Simulation summary

Crystal, Space group, Theory, Result
Zr5Cd4SnB8, R3m, GGA-PBEsol, magnetic moment 0.0 μB/atom
GeV2MoO10, P21, r2SCAN+U, volume 15 Å³/atom